At the PBEsol+D3(BJ) level, BiI2 (C2/m) shows a theoretical band-gap energy of 0.62 eV.
According to OFR2, Cs2SO3 (P-3m1) has a harmonic mean of the directional hole effective masses of 2.339 m_e.
At the r2SCAN level, Cr2PdCu (P4/mmm) shows an atomic volume of 13.9 Å^3/atom.
According to r2SCAN, V2Hf2O7 (C2/m) has a D_calc of 6.524 g/cc, a mean NN distance of 1.956 Å, a lattice constant a of 6.574 Å, a cell parameter along the b axis of 8.402 Å, a unit-cell edge length c of 5.319 Å and a cell angle beta (conventional cell) of 98.44 deg.